Calculations on a surface Ru atom (bonded to 9 Ru, and to Ti of the adsorbate; level with the adsorbate-free surface's top heavy atom; one of 2 alike) beside the adsorbed product of the step TiCl2* → TiCl* + Cl* (earlier: TiCl4 dissociates at its bond to Cl, then the fragment gives Cl to the face) on adsorbate-free Ru(0001) (surface coverage 0.99 nm⁻²) with PBEsol ΔSCF on r²SCAN+rVV10 geometries (remark: its lab check passed, but had no case like this; the product may have lower forms) yield a core-level Ru 3d5/2 binding energy (from the Fermi level, calibrated to one measured line) of 279.56 eV and a core-level Ru 3d5/2 binding-energy shift (relative to the substrate's own line) of -0.44 eV.
With PBEsol ΔSCF on r²SCAN+rVV10 geometries, we obtain for the clean RuAl(110) surface (remark: its lab check passed, but had no case like this; its calibration, in a metal, may not carry over) a core-level Ru 3d5/2 binding energy (interior line, in the bulk, from the Fermi level, calibrated to one measured line) of 278.68 eV and a core-level Al 2p3/2 binding energy (interior line, in the bulk, from the Fermi level, calibrated to one measured line) of 71.67 eV.